Computed values

crystal	space group	system	method	remark	result
Ti4NiGaN2(11-20) surface	P-6m2, no. 187	film 7.4 angstroms in thickness	r2SCAN+rVV10	doubtful: it includes the strain energy of another functional's geometry	specific surface energy 2.4 J/m^2
Ti3ZnAl2	P4/mmm	Si substituting for Al, 1 in 18	r2SCAN	-	substitutional energy -0.3 eV
Sr3PtAlIn2Sn2	Amm2, no. 38	-	MACE-MPA-0 (machine-learned potential)	-	K_0 45 GPa
Cd5S2Se3	C2	-	HSE06	-	average volume per atom 28 Å³ per atom
Hf3TaS2Te3Se3	Pm, no. 6	-	HISS+SOC	-	calculated energy gap 0.0 eV
Ti4PdS8	C2/m, no. 12	neutral point defect Pd_i, 26-atom simulation cell, with respect to the elemental phases	r2SCAN	-	energy of formation 0.0 eV
Cu2NiSnO4	P2/m, no. 10	-	WC	-	largest single-site spin moment (m_max) 1.538 μB
V2RhPd2	I4/mmm	(110) surface, 7.6 Å film	r2SCAN+SOC	-	density of states within about 0.2 eV of the Fermi energy 1.062 states/eV per atom
Ba4SrCa3	P4/mmm, no. 123	point defect Na_Sr, 1 of 4 replaced	HSE06	-	substitutional energy -0.1 eV
TaWAu	-	slab cut parallel to the (100) plane, t ≈ 8 Å, outermost Au atoms replaced with Ag	PBEsol	-	work function φ 4.2 eV
SrZrGe2O7	C2, no. 5	point defect Sb_Ge, 1 of 6 replaced	TASK	-	calculated max. energy gap near E_F 2.170 eV; calculated electronic gap between occupied and empty levels 1.307 eV
YScAl4	F-43m, no. 216	point defect Mg_Sc, 1 of 8 replaced	PBEsol	-	substitutional energy 1.4 eV